DFT results

At the HSE06 level, a substitutional sulfur impurity at the oxygen site paired with a substitutional magnesium impurity at the zinc site (SO–MgZn) in wurtzite ZnO (P63mc) (remark: shallow levels aren't counted) shows a maximum stable defect charge q of 2 e and a lowest stable charge state q_min of 0 e.

According to r2SCAN with HSE06 band edges, interstitial N in Sr3WN4 (Pmn21) has an emission linewidth at 300 K for hole capture by the -1 charge state of 0.59 eV.

According to r2SCAN with HSE06 band edges, a substitutional aluminum impurity at the germanium site (AlGe) in cubic ordered Ge0.125Si0.875 (P-43m) (under the most favorable growth conditions for the defect) has a defect formation energy at the valence band maximum (q = 0) of 1.24 eV and a defect formation energy at the valence band maximum (q = -1) of 1.29 eV.

At the r2SCAN level, orthorhombic SrSi2O5(001) surface (Cmce) (terminated by Sr over 2 O, from the bulk band edges) shows a conduction band minimum below the vacuum level of -0.14 eV.

According to PBE0, an oxygen vacancy defect paired with a substitutional carbon impurity at the aluminum site (VO–CAl) in α-Al2O3 (R-3c) (remark: C_Al–v_O(-1) can rearrange into a lower defect; C_Al–v_O can rearrange into a lower defect) has a (+1/-1) defect level above the top of the valence band of 4.96 eV.

According to HSE06, a substitutional oxygen impurity at the arsenic site paired with a substitutional magnesium impurity at the gallium site (OAs–MgGa) in zinc-blende GaAs has a pairing energy (Fermi level at the valence band maximum, energy cost of separating the pair) of 1.37 eV, a pairing energy (Fermi level in the middle of the gap, energy cost of separating the pair) of 1.37 eV and a pairing energy (neutral defects, energy cost of separating the pair) of 2.41 eV.

According to HSE06, trigonal AlSiS3 (P-31m) has a calculated bandgap in the monolayer limit of 3.76 eV.

At the r2SCAN with HSE06 band edges level, a sulfur vacancy defect (VS) in 4H-ZnS (2b site (1/3, 2/3, 0.44)) shows a number of unpaired electrons in the +2 charge state of 0.00, a number of unpaired electrons in the 0 charge state of 0.00, a number of unpaired electrons in the -1 charge state of 1 and a number of unpaired electrons in the -2 charge state of 0.00.

According to r2SCAN, orthorhombic PdAu4In2(010) surface (Cmmm) (terminated by half a plane of PdIn2 over 4 Au) has a surface relaxation Δz of the outer Pd atoms (relative to the slab center, outward positive) of -0.30 angstrom and a surface relaxation Δz of the outer In atoms (relative to the slab center, outward positive) of -0.10 angstrom.

At the HSE06 level, monoclinic La3Os2O10(110) surface (C2/m) (terminated by half a plane of La over O and O, from the bulk band edges) shows a conduction band minimum below the vacuum level of 3.12 eV.

At the r2SCAN level, cubic CaBe13(111) surface (Fm-3c) (terminated by half a plane of Be over Ca and, on the other side, terminated by half a plane of Be over 3 Be and Be) shows a mean surface excess energy per unit area of 2.41 J/m^2 and an average isotropic surface stress (positive = tensile) of 0.8 N/m.

At the r2SCAN level, cubic Co4SnS8(110) surface (F-43m) (terminated by half a plane of S over Co, half a plane of S and Co2SnS4, from the bulk band edges) shows an IP of 5.99 eV.

According to r2SCAN+rVV10, orthorhombic C18H10FeN6Pd (Pnnm) has a heat of formation of 0.20 eV atom⁻¹.

At the r2SCAN level, tetragonal Nb2RuPtSn2(001) surface (I-42d) (terminated by half a plane of RuPt over Nb2Sn2) shows a mean surface excess energy per unit area of 2.23 J/m^2 and an average isotropic surface stress (positive = tensile) of 1.8 N/m.

At the HSE06 level, a substitutional fluorine impurity at the sulfur site (FS) in orthorhombic HgCd2S3 (Cmc21) (site at 0 0.17 0.62, multiplicity 4, Wyckoff letter a) shows a (+1/0) defect level above the top of the valence band of 1.60 eV and a (+1/0) defect level below the bottom of the conduction band of 0.01 eV.

According to HSE06, tetragonal ordered CdTe0.25Se0.5S0.25(102) surface (I-42m) (terminated by Cd4TeSe2S over Cd4TeSe2S, from the bulk band edges) has a conduction band minimum below the vacuum level of 4.58 eV.

At the r2SCAN+rVV10 level, monoclinic C12H8Cl2FeN4(001) surface (P21/c) (terminated by half a plane of H over half a plane of H, C, CH, C, Cl, N, H, N, C, C, FeC2, C, C, N, H, N, Cl, C, CH, C, 2 H, 2 H and C) shows a sphere-integrated magnetic moment of the topmost iron atoms of 3.48 μB.

According to HSE06, rutile GeO2(100) surface (P42/mnm) (terminated by O over Ge, from the bulk band edges) has a conduction band minimum below the vacuum level of 5.83 eV.

According to r2SCAN with HSE06 band edges, a native oxygen interstitial (O(i)) in monoclinic Zr(PO4)F (C2/c) has a number of unpaired electrons in the +1 charge state of 1, a number of unpaired electrons in the 0 charge state of 0.00, a number of unpaired electrons in the -1 charge state of 1 and a number of unpaired electrons in the -2 charge state of 0.00.

According to DD-RSH-CAM, the hydrogen interstitial (H(i)) in monoclinic Sc2(SeO3)2(SeO4) (P21/c) has a (+1/-1) defect level above the top of the valence band of 4.89 eV and a (+1/-1) defect level below the bottom of the conduction band of 2.85 eV.

According to r2SCAN, monoclinic Ba2Cd(BO3)2(20-1) surface (C2/m) (terminated by O over B, from the bulk band edges) has a conduction band minimum below the vacuum level of 1.64 eV.

According to r2SCAN+rVV10 with HSE06 band edges, a substitutional boron impurity at the germanium site (BGe) in tetragonal Ga2GeTe (I-42d) has a (0/-1) defect level above the top of the valence band of 0.01 eV and a (0/-1) defect level below the bottom of the conduction band of 1.12 eV.

According to r2SCAN, the (101) surface of LaCuGa3 (I4mm) (ending in Ga over Cu and, on the other side, ending in La over Ga and Ga) has a mean surface excess energy per unit area of 1.31 J/m^2 and an average isotropic surface stress (positive = tensile) of 1.1 N/m.

At the r2SCAN+rVV10 level, PuSbOSe2 (P4/nmm) shows an E_exf of 34.6 meV/Å², an E_exfoliation of 56 meV/atom, a N(EF) of the monolayer of 0.47 per eV per atom, a monolayer WF of 4.35 eV and a net moment μ_net of the free-standing layer of 4.88 μB per formula unit.